First-principles data

At the PBEsol level, a (010)-oriented orthorhombic KScBr4 surface (Cmmm) (5.3 Å film) shows a calculated band gap Eg of 2.62 eV.